Simulation summary

With DD-RSH-CAM, we obtain for a C atom occupying a Se lattice site (C_Se) in MgZn7Se8 [#216] (an ordered alloy, on the 16e site with 3 Zn + 1 Mg neighbours at a mean 2.47 Å) a nearest-neighbour distance dNN of C (neighbour: Zn), charge -1 of 2.00 Å, a Δr(C) from the lattice site, q = -1 of 0.12 Å, a nearest-neighbour distance dNN of C (neighbour: Zn), charge -2 of 1.95 Å and a Δr(C) from the lattice site, q = -2 of 0.08 Å.

Calculations on gaseous SiF3(OPh) (name: trifluoro(phenoxy)silane) with binary-encounter-Bethe (BEB) theory on G0W0 levels//ωB97X-D3(BJ) (remark: this method missed its lab check) yield a maximum total electron-impact ionization cross section of 19.7 Å².

Calculations on a Pt atom occupying a Ga lattice site (Pt_Ga) in GaP (net spin 1 μB at charge 0 and 0 μB at charge -1) with HISS + one-dimensional multiphonon theory with HSE06 coupling (remark: the spin is unsure; a lower electronic state was found; from an extrapolated curve; other routes probably dominate; such values missed their lab check badly, and real capture can be far faster) yield a direct multiphonon hole capture cross-section at room temperature, charge state -1 of 1.4e-21 cm².

Calculations on an O atom (bonded to 1 In and 3 Zn; 3.05 Å from the defect) at an O vacancy (charge 0; the missing O was bonded to 3 In and 1 Zn; nearest metals In at 2.2 Å, In at 2.3 Å, Zn at 2.4 Å, Zn at 3.2 Å and Zn at 3.2 Å) in amorphous mixed oxide of indium, gallium and zinc in the atomic proportions 2:1:3 with r2SCAN meta-GGA (remark: such values missed their lab check; a learned potential made the glass; it may ionize in a larger cell; includes a lasting rearrangement of the glass; the sign means little, as η is near 1) yield a ¹⁷O quadrupolar coupling constant C_Q of -1.29 MHz and a ηQ of 1.

With PBEsol on r2SCAN geometries, we obtain for substitutional Si on the Ni site in amorphous Ni50Zr50 (mean over sites) (remark: not checked against measurements; a learned potential made the glass; only 2 sites gave a value; sites were chosen for an easy hop of the host's atom) a dopant–vacancy pair binding energy, adjacent Ni vacancy, positive if attractive of 0.07 eV and an Em (hop into adjacent Ni vacancy) of 0.74 eV.

With LAK on r2SCAN geometries, we obtain for an O atom (neighbours Ga at 1.92 Å (which has 4 O), In at 2.15 Å (5 O), In at 2.25 Å (6 O), In at 2.34 Å (6 O); 3.96 Å from the defect) at an O vacancy (charge +2; the missing O was bonded to 1 In and 2 Ga; nearest metals Ga at 2.1 Å, In at 2.3 Å, Ga at 2.4 Å, Ga at 3.0 Å and In at 3.5 Å) in In-Ga-O in the amorphous phase (In:Ga at. ratio 1:1) (remark: such values missed their lab check; a learned potential made the glass) a ¹⁷O quadrupolar coupling constant C_Q of 3.60 MHz and a ηQ of 0.36.

With DD-PBE0 on HSE06 geometries, we obtain for a C atom occupying an O lattice site neighboring a Sn atom occupying a Hf lattice site (C_O–Sn_Hf) in monoclinic HfO2 [#14] (charge +1, spin 1/2, on the O site with 3 Hf at a mean 2.08 Å, about C1 symmetry, nucleus: O with 1 C at 1.41 Å and 2 Hf at 2.13 to 2.22 Å, 1.41 Å from the atom with the most spin) (remark: this charge is never the stable one; the sign means little, as η is near 1) a CQ(¹⁷O) of -7.95 MHz.

Calculations on a cluster of 5 Nb atoms on graphene (unreacted with the surface) with rev-vdW-DF2 (remark: the same calculation in r2SCAN+rVV10 missed its lab check) yield an energy of the heaped or upright form relative to the flat-lying form of -1.67 eV.

Calculations on a Rh interstitial defect (Rh_i) in β-Si3N4 (charge +2, spin 1/2, about Ci symmetry, nucleus: N with 3 Si at 1.75 to 1.76 Å and 1 Rh at 2.49 Å, 2.49 Å from the atom with the most spin, mean of 2 alike) with HSE06 hybrid DFT yield a principal component of A(¹⁴N) with the smallest absolute value of 10.8 MHz, a ¹⁴N principal hyperfine coupling constant (middle by magnitude) of 10.9 MHz, a largest-magnitude principal value of the ¹⁴N hyperfine tensor of 27.0 MHz and a core contribution to A_iso(¹⁴N) of -5.03 MHz.

With DD-PBE0 on HSE06 geometries, we obtain for a Si atom occupying a Hf lattice site neighboring interstitial O (Si_Hf–O_i) in HfZrO4 [#7] (polar orthorhombic phase, Hf and Zr in alternate (001) planes, charge +1, spin 1/2, about C1 symmetry, nucleus: Zr with 7 O at 2.03 to 2.31 Å, 2.91 Å from the atom with the most spin) (remark: this charge is never the stable one) a ⁹¹Zr nuclear quadrupole coupling constant (NQCC) of -45.2 MHz and a net spin within the atom's Voronoi cell of 0.002 electrons.

Calculations on an Al atom occupying a Si lattice site neighboring a B atom occupying a C lattice site (Al_Si–B_C) in 4H-SiC (4H polytype, charge -1, spin 1/2, on the hexagonal site of Si and the quasi-cubic site of C, about Cs symmetry, nucleus: Al with 3 C at 1.96 Å and 1 B at 2.12 Å, part of the defect, 2.12 Å from the atom with the most spin) with HSE06 hybrid DFT (remark: the isotropic part lacks core polarization) yield an a_iso(²⁷Al) of 71.8 MHz and a ²⁷Al dipolar hyperfine coupling b (A∥ = a_iso + 2b) of 28.7 MHz.

With HSE06 hybrid DFT, we obtain for a Mn atom occupying a Sn lattice site (Mn_Sn) in cassiterite (SnO2) (charge -1, spin 2, about C2h symmetry, nucleus: O with 1 Mn at 1.95 Å and 2 Sn at 2.07 to 2.08 Å, 1.95 Å from the atom with the most spin, mean of 2 alike) a ¹⁷O HFC principal value Aii (lowest in magnitude) of -0.87 MHz, a ¹⁷O HFC principal value Aii (second largest in magnitude) of 1.50 MHz, a ¹⁷O principal hyperfine coupling constant (largest in magnitude) of 6.07 MHz and a core-polarisation term of the isotropic ¹⁷O HFCC of -0.84 MHz.

Calculations on the aqueous cleavage of the Ge-Se bond of GeH2(OH)-SeGeH3 (a cluster model of GeSe) by HCl (3 further explicit waters, etchant at 1 mol/L, its parts already together, associative path) with LC-ωPBE-D3(BJ)/SMD//B3LYP-D4 (remark: this method missed its lab check; the change with temperature is unreliable) yield a base-10 logarithm of the per-bond Eyring rate in s⁻¹ at 80 °C and a pre-associated etchant concentration of 1 mol L⁻¹ of 3.1.

Calculations on a F atom occupying a N lattice site neighboring a Li atom occupying a Ga lattice site (F_N–Li_Ga) in GaN (charge +1, spin 1/2, about Cs symmetry, nucleus: Ga with 4 N at 1.93 to 1.94 Å, 1.94 Å from the atom with the most spin) with HSE06 hybrid DFT (remark: the isotropic part lacks core polarization) yield a smallest-magnitude principal value of the ⁶⁹Ga hyperfine tensor of -103 MHz, a gallium-69 hyperfine parameter along the principal axis of second-strongest coupling of -106 MHz and a ⁶⁹Ga principal hyperfine coupling constant (largest in magnitude) of -108 MHz.

Calculations on a Se atom occupying an O lattice site (Se_O) in monoclinic Ga2O3 (charge +3, spin 1/2, on the O site with 3 Ga at a mean 1.91 Å, about C1 symmetry, nucleus: Se with 1 O at 1.78 Å and 3 Ga at 2.51 to 2.89 Å, part of the defect and with the most spin) with HSE06 hybrid DFT (remark: this charge is never the stable one) yield a net spin within the atom's Voronoi cell of 0.583 electrons, a net s-electron spin within the atom's projector augmented-wave sphere of 0.010 electrons, a p-orbital spin population in the atom's PAW sphere of 0.418 electrons and a d-projected spin magnetization within the atom's PAW sphere of 0.004 electrons.

With rev-vdW-DF2, we obtain for an ordered monolayer of the amine C8H19N (R-NH2 → RNH2*, R = octyl) on bare tetragonal SrTiO3(001), SrO-ended (3.3 molecules per nm², 1 per cell) a gauche defect count of the molecular tails of 0 per cell, an average number of bonds to the surface of 2 per molecule and an average adsorbate–substrate bond length d(N–Sr) of 2.98 Å.

With rev-vdW-DF2, we obtain for the reaction CHCCHC* → CCHC* + CH* on Ir(111) precovered with 5.8 O per nm² (1.03 nm² cell) (remark: not checked against measurements) a reaction energy relative to isolated adsorbed species, without coadsorbate interactions of 0.08 eV.

With HSE06 hybrid DFT, we obtain for a Ge atom occupying a Mo lattice site (Ge_Mo) in 2H-MoTe2 (with the pure elements as reservoirs) (remark: not converged with the cell's size; a hybrid suits this metal reservoir poorly; not checked against measurements) a formation energy (EF = Eg/2) of 3.09 eV, a thermodynamically stable charge state at EF = E_VBM + Eg/2 of 0.00 e and a formation energy in the 0 charge state with the Fermi level at the valence band maximum of 3.09 eV.

With HSE06 hybrid DFT, we obtain for a Ni atom occupying a Cd lattice site (Ni_Cd) in CdTe (net spin 2 μB at charge 0 and 1 μB at charge -1) (remark: from an extrapolated curve; such barriers missed their lab check, and real ones can be far lower) a classical hole trapping barrier from configuration-coordinate potential energy curves, defect charge -1 before capture of 1.31 eV.

With DFT (PBEsol), we obtain for the band of the bend of SiH bonded to three Si (2 modes per cell) at the reacting site after the step N-H* + Hf(NEtMe)4 → N-Hf(NEtMe)3* + HNEtMe on Si(100)-(2×1) surface made up of H–Si–Si–NH2 dimers with all NH2 groups on one side of the row (1.2 nm² cell) (remark: not checked against measurements; the product may have lower forms) an infrared band strength per cell for out-of-plane polarisation of 0.3 km/mol.

Calculations on the homogeneous gas-phase protolytic reaction between Ta(CH3)2(OH)Cl2 and H2O producing Ta(CH3)(OH)2Cl2 and CH4 with PW6B95-D3(BJ)//ωB97X-D3(BJ) (remark: the same calculation in ωB97M-V missed its lab check on activation energies) yield an activation enthalpy at 298 K relative to the separated reactants on the singlet surface of 32.6 kJ mol⁻¹.

Calculations on dissolved Cd in RhSi [Pnma] (rich limits set by the pure elements or spontaneous vacancies, ignoring other compounds) with RPBE on r2SCAN geometries (remark: not checked against measurements) yield an equilibrium interstitial diffusion activation energy Q in the Rh-rich limit, measured from its lowest-energy site of 4.51 eV and an equilibrium interstitial diffusion activation energy Q in the Si-rich limit, measured from its lowest-energy site of 4.36 eV.

Calculations on an O atom (in C6H5CoO; bonded to C, and to 3 Ti of the surface) of the adsorbed product of the step CoCp(CO)2 → Co(C5H5)(CO)* + CO* on clean Ti(0001) (coverage 0.84 per nm²) with PBEsol ΔSCF on r2SCAN+rVV10 geometries (remark: its lab check passed, but had no case like this; the product may have lower forms) yield an O 1s binding energy (referenced to the Fermi level, calibrated to one measured line) of 532.34 eV.

With HSE06 hybrid DFT, we obtain for Zn_Al defect near the interface between amorphous Al2O3 and the amorphous InGa3Zn2O8 beneath it (0.2 Å into the amorphous Al2O3 from interface 2, at a site bonded to 4 O) (remark: one site in one model; a metastable level; involves a charge at which the stack's own anions bond to each other; this method missed its lab check; includes rebonding) a configuration coordinate displacement ΔQ for the +1/0 transition of 9.9 amu^½ Å.

Calculations on the reaction hfac* + O* → CF3C(O)CC(CF3)O* + OH* on Rh(100) (hfac: hexafluoroacetylacetonate) with optB88-vdW//rev-vdW-DF2 (remark: the same calculation in rev-vdW-DF2 missed its lab check; the barrier may be too low, as DFT didn't follow the whole path) yield an activation energy Ea (reference: reactants adsorbed separately) of 1.22 eV.

Calculations on a vanadium atom occupying an Y lattice site in cubic Y2O3 [#206] (in its lowest form at each charge) with r2SCAN meta-GGA (remark: not checked against measurements) yield a V_rel (q = -1, EF = VBM) of -5.4 Å^3 and a defect relaxation volume in charge state -1 at EF = E_CBM of -9.8 Å^3.

With rev-vdW-DF2, we obtain for Rh in place of one Cu atom 1.8 Å below the Cu(100) surface (remark: this method missed its lab check on pure metals) a reaction energy ΔE for host + Rh(s) → Rh-substituted host + Cu(s) of 0.05 eV and an energy change on moving the impurity to this site from an equivalent site 5.4 Å below the surface of 0.07 eV.

With transition-state theory on r2SCAN+rVV10, we obtain for the reaction Si-O + H2 → Si-H + H-O of one molecule with one Si-O bond in ZrSiO4 (amorphous) (at one 1.64 Å bond picked as typical, with the attacked Si bonded to 4 O, and the leaving O to 2 Si at an angle of 120° to the bond) (remark: not checked against measurements; a learned potential made the glass; other bonds change too; may be several orders of magnitude too high; the search is unsure in glasses with a metal; the highest of 2 saddles; no tunnelling or back reaction) a log₁₀ of the elementary-step rate constant in s⁻¹ once the molecule has reached the bond, at 25 °C of -28.6 and a log₁₀ of the pseudo-first-order rate constant per bond in s⁻¹, in equilibrium with gas at 1 bar and 25 °C of -35.6.

Calculations on anatase TiO2 with 1 B for Ti and 1 interstitial H in 16 formula units (lowest arrangement found, stress-free, space group P1) with DFT (PBEsol) (remark: not checked against measurements) yield a lowest zone-center optical phonon frequency of the 49-atom cell without LO-TO splitting of 66 cm⁻¹ and a frequency of the highest zone-center optical mode (49 atoms per cell, no LO/TO splitting) of 2671 cm⁻¹.

With optB88-vdW//rev-vdW-DF2, we obtain for the CH2CHCCH adsorbate on the Si/Ti-terminated Ti5Si3(0001) facet (remark: the same calculation in rev-vdW-DF2 missed its lab check; the program warned about an electronic state) an adsorption energy (negative values indicate binding) of -4.54 eV and an E_form using CH4 gas and H2 gas as references of 2.25 eV.

With rev-vdW-DF2, we obtain for the reaction CH3OH* → CH3* + OH* on Ru(0001) precovered with 1.9 (MeCp) per nm² (1.59 nm² cell) (remark: this method missed its lab check on clean surfaces' barriers; the clean surface's cell may differ in width) a change in transition-state energy from the clean surface, with both energies relative to the gas of -0.07 eV.

With PBEsol on r2SCAN geometries, we obtain for the neutral Mo vacancy (V_Mo) in Mo3Si [#223] (remark: not checked against measurements) a formation energy relative to bulk Mo of 2.33 eV.